Calculated properties

CsK2Cl3 (P-3m1)
functional: CAM-B3LYP
calculated lowest direct bandgap: 9.197 eV